Task: estimate the r2SCAN result for Se at the N position (3-fold site) in P₄N₆O (space group Pnnm) (substitution level 1/24).
Answer: computed widest gap near the Fermi level 2.059 eV and computed gap between filled and empty levels 0.271 eV